Computed values

1. Rb₂MgZnAu₂Te₄ in C222, orthorhombic: PBEsol hole mass (harmonic mean over directions) 0.588 m_e, energy of mixing from RbMgAuTe2 and RbZnAuTe2 in the Cmme structure -0.620 meV/atom
2. LaZrN₂ in R3̄m, rhombohedral, neutral N self-interstitial, 28-atom cell: PBEsol density of states within about 0.4 eV of the Fermi level 0.245 states/eV per atom
3. MgRhPdZn in F-43m, (110) surface, 6.4 Å film: HSE06 density of states within about 0.2 eV of the Fermi level 0.212 states/eV per atom
4. MgCd₂Hg₂Te₅ in Cm, monoclinic, neutral vacancy on the Hg sublattice (site 1 of 2), 30-atom cell, from the pure elements: PBEsol (remark: doubtful) formation energy 1.84 eV
5. RbKCaH4 in I4mm, (100) surface, 4.4 Å film: HSE12s calculated smallest direct gap 4.193 eV
6. W6Mo in I4/mmm: PBEsol volume 15.6 Å³/atom
7. ScAgTe2 in R3m, neutral Te vacancy (6-fold site), 28-atom cell: r2SCAN mean outward shift of the defect site's first shell of neighbours -0.355 Å, largest shift of a host atom 0.934 Å
8. In₂Sb₃GaTe₉ in Cm, monoclinic: optPBE-vdW density of states within about 0.4 eV of the Fermi level 0.232 states/eV per atom
9. TiMo2Ga2 in P4/mbm, (100) surface, 10.0 Å film: r2SCAN mean distance to the nearest neighbour 2.536 Å, distance between the film's outermost nuclei 8.788 Å, shortest distance between two atoms 2.474 Å
10. CoNiCu₂ in R3̄m, rhombohedral: EAM (force field) shear modulus (Hill average) 67.99 GPa, Young's modulus (Hill average) 175.8 GPa, elastic constant C11 260.1 GPa, elastic constant C12 97.98 GPa, elastic constant C13 72.32 GPa, elastic constant C33 268.7 GPa
11. NaLiZnO2 in C2/m, (100) surface, 21.1 Å film: r2SCAN surface energy 0.56 J/m2
12. Sc3PdGa2 in P4/mmm, (101) surface, 12.6 Å film: HSE06 work function 3.44 eV
13. Bi₂Te₂Se in P2₁/m, monoclinic: HSE06 volume 33.7 Å³/atom
14. Ge₃Si₂C in P3m1, trigonal, substitutional Al on the Si site (site 1 of 2), 1 in 18: GFN1-xTB (tight binding) density of states within about 0.4 eV of the Fermi level 0.144 states/eV per atom
15. MnNiZn₃Cd₃ in Amm2, orthorhombic: rev-vdW-DF2 density of states within about 0.4 eV of the Fermi level 0.429 states/eV per atom, spin polarisation near the Fermi level -18.72 %, largest spin moment on one atom 3.198 μB
16. Ba₂AuS₂Br in R3̄m, rhombohedral: PBEsol (remark: doubtful) hole mass (harmonic mean over directions) 2.666 m_e
17. BaRh₂Sb (101̄0) surface in R3̄m, rhombohedral, 6.5 Å film: PBEsol calculated band gap 0.00 eV
18. Hf2MoGa5 in I4/mmm, neutral Ga-on-Hf antisite, 32-atom cell, from the pure elements: HSE06 (remark: doubtful: it includes the strain energy of another functional's geometry) formation energy 1.80 eV
19. RbLiH₂Br₃Cl in P1, triclinic: PBEsol transverse speed of sound in a polycrystal 1.347 km/s, elastic Debye temperature 151.8 K
20. KNaCdSnS₄ in I4̄, tetragonal: PBEsol volume 26.3 Å³/atom
21. Mg3ScZr2 in C2/m, Ti substituting for Zr (next to 3 Mg, 3 Sc and 6 Zr), 1 in 12: HISS density of states within about 0.4 eV of the Fermi level 0.705 states/eV per atom
22. WCo3 in I4/mmm, (100) surface, 7.1 Å film: r2SCAN (remark: doubtful) surface energy 3.01 J/m2
23. CdInSbS in R3m, (11-20) surface, 6.6 Å film: r²SCAN+SOC electron affinity 3.89 eV
24. MgNiO₃ in R3̄, rhombohedral: GW (G₀W₀@r²SCAN) calculated widest gap near the Fermi level 2.811 eV, calculated gap between filled and empty levels 2.811 eV